Computed values

BeSiS3 (space group C2221, orthorhombic) | G₀W₀@r2SCAN | minimum direct gap from r²SCAN-based G₀W₀ 4.55 eV | energy difference between the lowest direct and fundamental quasiparticle gaps (G₀W₀, r²SCAN starting point) 0.15 eV
zinc-blende magnesium sulfide, start: r²SCAN | G₀W₀@r2SCAN | minimum direct gap from r²SCAN-based G₀W₀ 5.55 eV | energy difference between the lowest direct and fundamental quasiparticle gaps (G₀W₀, r²SCAN starting point) 0.00 eV
alpha-zinc phosphide (space group P42/nmc, tetragonal), start: r²SCAN | G₀W₀@r2SCAN | minimum direct gap from r²SCAN-based G₀W₀ 1.21 eV | energy difference between the lowest direct and fundamental quasiparticle gaps (G₀W₀, r²SCAN starting point) 0.00 eV [measured: band gap = 1.5 eV (tetragonal, direct)]
NaSiC2 (space group F-43m, cubic) | G₀W₀@r2SCAN | minimum direct gap from r²SCAN-based G₀W₀ 1.99 eV | energy difference between the lowest direct and fundamental quasiparticle gaps (G₀W₀, r²SCAN starting point) 0.05 eV